First-principles data

PBE+U gives Cu2Mn3O8 (copper manganese oxide) [C2/m] a formation energy of -1.4 eV per atom.

r2SCAN+U predicts that Mn2PtTiO6 (manganese platinum titanium oxide) [R3] has a net magnetic moment of 0.0 μB per atom.

r2SCAN+rVV10 predicts that RaSc2Se4 (radium scandium selenide) [Pnma] has a density of 5.69 g/cm³, an energy above competing phases of -41 meV/atom and a cohesive energy of 5.08 eV/atom.

r2SCAN gives intermetallic Ta2ReCo [Fm-3m] (NSP calculation) a shear modulus of 89 GPa and a Young's modulus of 240 GPa.